Computed values

- amorphous SiO2 with 4.1 OH per nm², reaction Al(iBu)3 → AlC8H18* + C4H9* (Al(iBu)3 = triisobutylaluminium), 1.45 nm² cell, gas at 10 Pa: transition-state theory on optB88-vdW//r2SCAN+rVV10 (remark: r2SCAN+rVV10 missed its lab check on sticking probabilities; one patch of a glass that a learned potential made; the slab has a lower form; with estimated vibrations) log10(k/s⁻¹) from the adsorbed state at 250 °C 0.3
- amorphous Si3N4 with 4.3 NH2 and 4.3 NH per nm², reaction [C5H7O2]* + Ru(dmpd)2 → dmpd* + [C5H7O2]Ru(dmpd) (Ru(dmpd)2 = bis(2,4-dimethylpentadienyl)ruthenium) at a full inhibitor layer of acetylacetone (enol) (bound by Hacac + NH2* → C5H7O2* + NH3; 3.4 per nm²), less one molecule per cell,, 1.16 nm² cell, gas at 10 Pa: transition-state theory on optB88-vdW//r2SCAN+rVV10 (remark: not checked against measurements; from a constrained structure, not a true saddle; its edge-sharing tetrahedra may be unusually reactive; one patch of a glass that a learned potential made; the slab has a lower form; with estimated vibrations) log10(k/s⁻¹) from the adsorbed state at 250 °C -55.9
- amorphous HfO2 with 6.7 OH per nm², reaction O-H* + Hf(OtBu)4 → O-Hf(OtBu)3* + tBuOH (Hf(OtBu)4 = tetrakis(tert-butoxo)hafnium) at a full inhibitor layer of ethanol (bound by EtOH + OH* → C2H5O* + H2O; 5.9 per nm²), 1.19 nm² cell, gas at 10 Pa: transition-state theory on optB88-vdW//r2SCAN+rVV10 (remark: not checked against measurements; a lower path may exist; crowded by its periodic images; from a constrained structure, not a true saddle; one patch of a glass that a learned potential made; with estimated vibrations) log10(k/s⁻¹) from the adsorbed state at 250 °C -46.5